Calculated properties

monoclinic zirconium dioxide (P2₁/c), defect pair of Ca substituting for Zr and C substituting for O (Ca_Zr–C_O), charge -1, spin 1/2, on the O site with 3 Zr at a mean 2.09 Å, about C1 symmetry, nucleus: Zr with 7 O at 2.05 to 2.27 Å, 3.13 Å from the atom with the most spin; r2SCAN on HSE06 geometries (remark: the isotropic part lacks core polarization; in a test radical the isotropic part was over 25% off the all-electron value); axial ⁹¹Zr hyperfine coupling b (A∥ = a + 2b): -2.01 MHz